DFT results

r2SCAN run on Ir12Co2Ni (I4/m) finished: calculated density = 20.06 g/cm3, average nearest-neighbour interatomic distance = 2.662 Å, cell length a = 6.000 Å, c = 11.42 Å, mean nearest-neighbour (NN) distance of nickel for a coordination number of 12 = 2.684 Å, mean nearest-neighbour (NN) distance of cobalt for a coordination number of 12 = 2.680 Å
HSE06 run on Ba2CaB2Se2S4 (P-1) finished: calculated density = 3.690 g/cm3, average nearest-neighbour interatomic distance = 2.189 Å, cell length a = 6.704 Å, lattice parameter b = 6.716 Å, c = 8.027 Å, mean S NN distance = 1.802 Å
r2SCAN run on Co8Pt3 (C2/m) finished: calculated density = 13.06 g/cm3, average nearest-neighbour interatomic distance = 2.549 Å, cell length a = 8.158 Å, lattice parameter b = 3.668 Å, c = 9.328 Å, ∠(a, c) of the conventional cell = 105.6 degrees
HSE06+D3 run on Nb2O5 (P21/m) finished: calculated density = 4.893 g/cm3, average nearest-neighbour interatomic distance = 1.824 Å, cell length a = 6.648 Å, lattice parameter b = 3.784 Å, c = 7.173 Å, ∠(a, c) of the conventional cell = 89.75 degrees; vs measured: Nb2O5 (phase not stated): density = 4.47 g/cm³ (theoretical (fully dense))
r2SCAN run on Ba2SrAg3O6 (C2/m) finished: calculated density = 6.714 g/cm3, average nearest-neighbour interatomic distance = 2.275 Å, cell length a = 9.361 Å, lattice parameter b = 6.009 Å, c = 6.969 Å, ∠(a, c) of the conventional cell = 99.44 degrees
PBEsol run on Cd2ZnHg5S6Se2 (P1) finished: calculated density = 6.751 g/cm3, average nearest-neighbour interatomic distance = 2.489 Å, cell length a = 7.960 Å, lattice parameter b = 7.960 Å, c = 8.286 Å, mean nearest-neighbour (NN) distance of zinc for a coordination number of 4 = 2.375 Å
r2SCAN run on PdPt2Zn2O8 (C2) finished: calculated density = 8.364 g/cm3, average nearest-neighbour interatomic distance = 1.995 Å, cell length a = 9.632 Å, lattice parameter b = 5.982 Å, c = 5.305 Å, ∠(a, c) of the conventional cell = 101.1 degrees
HSE06 run on Cd3Hg2Se2S3 (Imm2) finished: calculated density = 6.081 g/cm3, average nearest-neighbour interatomic distance = 2.578 Å, cell length a = 4.248 Å, lattice parameter b = 21.24 Å, c = 6.009 Å, mean nearest-neighbour (NN) distance of selenium for a coordination number of 4 = 2.655 Å
PBEsol run on Zr2CoNiGe2 (P-4m2) finished: calculated density = 8.046 g/cm3, average nearest-neighbour interatomic distance = 2.527 Å, mean nearest-neighbour (NN) distance of cobalt for a coordination number of 12 = 2.639 Å, mean nearest-neighbour (NN) distance of nickel for a coordination number of 12 = 2.639 Å
r2SCAN run on Cr4CuTe8 (F-43m) finished: calculated density = 6.282 g/cm3, average nearest-neighbour interatomic distance = 2.634 Å, cell length a = 11.10 Å, mean nearest-neighbour (NN) distance of chromium for a coordination number of 6 = 2.724 Å
PBEsol run on BaSr2RuO5 (Imm2) finished: calculated density = 6.078 g/cm3, average nearest-neighbour interatomic distance = 2.197 Å, cell length a = 3.730 Å, lattice parameter b = 5.963 Å, c = 12.13 Å, mean nearest-neighbour (NN) distance of barium for a coordination number of 7 = 2.625 Å
r2SCAN run on CaTaNb2O8 (Cm) finished: calculated density = 5.141 g/cm3, average nearest-neighbour interatomic distance = 1.942 Å, cell length a = 13.18 Å, lattice parameter b = 3.904 Å, c = 6.963 Å, ∠(a, c) of the conventional cell = 105.4 degrees